DFT results

Q: What does DFT (r2SCAN) give for Ag3Br2Cl2 (space group P-1)?
A: The density of states within about 0.4 eV of the Fermi level is 0.389 states/eV per atom.

Q: What does DFT (r2SCAN) give for the point defect Pb_Sn in Heusler MnCo2Sn (1 in 8)?
A: The lattice constant a is 5.966 Å, the mean distance from the doped site to its 8 nearest neighbours is 2.615 Å and the change in volume per atom is 0.798 %.

Task: estimate the r2SCAN+D3(BJ) result for the (010) surface of MgZn4O5 (space group Immm) (4.3 Å film).
Answer: ionization potential 5.13 eV

Task: estimate the MS-PBEl result for the (110) GdAu2In surface (space group Fm-3m) (4.9 Å film).
Answer: density of states within about 0.2 eV of the Fermi level 0.576 states/eV per atom and largest spin moment on one atom 6.890 μB

Q: What does hybrid DFT (HSE06) give for BeAg2I4 (space group I-42m)?
A: The computed widest gap near the Fermi level is 3.593 eV and the computed gap between filled and empty levels is 3.593 eV.

Q: What does DFT (r2SCAN) give for the point defect V_Ga^{0} (site 3 of 4) in Ga4Al3P4As3 (space group Imm2) (28-atom cell, from the pure elements)?
A: The formation energy is 4.25 eV.

Task: estimate the BLYP result for the (001) VB3 surface (space group C2/m) (5.5 Å film) (remark: doubtful: it includes the strain energy of another functional's geometry).
Answer: surface energy 1.55 J/m2

Task: estimate the DFT-PBEsol result for the point defect P_O (site 2 of 4) in UI2O8 (space group P21/c) (1 in 32).
Answer: substitution energy 6.18 eV

Q: What does r2SCAN+rVV10 give for V4Co3Ru (space group Im-3m)?
A: The formation energy is -0.20 eV/atom.

Task: estimate the hybrid DFT (HSE06) result for MgRu2Ge2 (space group I4/mmm).
Answer: density of states within about 0.2 eV of the Fermi level 0.129 states/eV per atom

Task: estimate the r2SCAN+D4 result for the (110) surface of Ba8ZnGa2 (space group C2/m) (11.0 Å film).
Answer: work function 2.24 eV

Task: estimate the PET-OMat-S+D3(BJ) (machine-learned potential) result for MgGeN2 (space group P21/c).
Answer: lowest optical phonon at the zone centre (negative if imaginary) 121.7 cm⁻¹